Simulation summary

Formula; Space group; System; Theory; Remark; Top optical phonon [cm-1]
MoNi2; C2/c; -; DFT-PBEsol; without LO-TO splitting; 275
AgCuTlInS4; I-4; with the lattice vectors of AgCuTlInSe4; PET-OMat-S (machine-learned potential); without LO-TO splitting; 237
Sr2AgCuSe4; C2/m; -; MACE-MPA-0 (machine-learned potential); without LO-TO splitting; 233
L12 Ni3Fe; -; -1% [110] uniaxial strain; SevenNet-0 (machine-learned potential); without LO-TO splitting; 296
Cs2AgCl7; I4/mmm; -; BEEF-vdW; without LO-TO splitting; 319
RaAlO6I; P312; -; r2SCAN+D4; without LO-TO splitting; 723
Mg3Y3PtSi2; P-62m; -; DFT-PBEsol; without LO-TO splitting; 320
Ti3GaC; Pm-3m; -; PET-OMat-S (machine-learned potential); without LO-TO splitting; 702
C5P4; R3c; 1 GPa; rVV10; without LO-TO splitting; 1494
FePdNi; I4mm; -; MACE-MPA-0 (machine-learned potential); without LO-TO splitting; 248
MoSeTe; P-3m1; -; r2SCAN+rVV10; without LO-TO splitting; 294
ScLiSe2; P-3m1; -; MACE-MPA-0+D3(BJ) (machine-learned potential); without LO-TO splitting; 361
In2Al2NP3; Pmm2; -1.5% uniaxial strain along [010]; PET-OMAD-S (machine-learned potential); without LO-TO splitting; 634
CmCo2; Fd-3m; -; DFT-r2SCAN; "not the ground state; without LO-TO splitting"; 249
Ba2ScTaO6; I4/mmm; with the lattice vectors of Ba2YTaO6; DFT-r2SCAN; without LO-TO splitting; 733
Ca3Ag2; P-3m1; -; PET-MAD-S 1.6 (machine-learned potential); without LO-TO splitting; 181